α-cristobalite SiO2(101) with 4.9 single silanols per nm², surface O atom (bonded to Si, and to Mo of the adsorbate; 0.1 Å above the adsorbate-free surface's top heavy atom) beside the adsorbed product of the step O-MoOCl3* + NH3 → O-MoOCl2(NH2)* + HCl (earlier: MoOCl4 binds at O-H and loses Cl as HCl), coverage 0.61 per nm²
functional: r2SCAN+rVV10
remark: the product may have lower forms
bond length O-Si: 1.62 Å
bond length O-Mo (to the adsorbate): 1.88 Å

W (space group Im-3m), Ge on W's site at the top of the slip by 1/2[11-1] on (112)
functional: PBEsol on r2SCAN geometries
remark: not checked against measurements
segregation energy (on the site nearest the fault plane, negative if bound): -1.219 eV

clean C54-TiSi2(001) surface, reaction [CH3O]* + Hf(NMe2)4 → NMe2* + [CH3O]Hf(NMe2)3 (Hf(NMe2)4 = tetrakis(dimethylamido)hafnium) at a full inhibitor layer of trimethoxy(propyl)silane (bound by Si(nPr)(OMe)3 → SiC5H13O2* + CH3O*; 1.3 per nm²), simulation cell cross-section 1.57 nm²
functional: optB88-vdW//r2SCAN+rVV10
remark: not checked against measurements; a higher saddle may lie on the way; an unconfirmed saddle; the slab has a lower form
transition-state energy (relative to the separated reactants): 0.13 eV
activation barrier (from the adsorbed state): 1.15 eV

rearranged configuration of a-InGaZnO4 with surface OH after HCl adsorption at 1.7 molecules/nm², 1.16 nm^2 surface supercell
functional: r2SCAN+rVV10
remark: a rebuilt layer, which a real surface needn't reach; one patch of a glass that a learned potential made
number of broken back bonds in the cell: 4